First-principles data

Formula  Case  Functional  Remark  Energy of the segregated solute minus that at its most stable site in bulk Ir [eV]
In diffusion along the Σ5(210)[001] STGB in fcc Ir  -  RPBE  the same calculation in r2SCAN missed its lab check  -1.14
Cl diffusion along the coincidence interface of Ir(111) with N-terminated wurtzite AlN(000-1)  4:3 coincidence cell, rotation angle 30°, AlN strained by 1% and 1%  RPBE  the same calculation in r2SCAN missed its lab check; an idealized interface  -2.61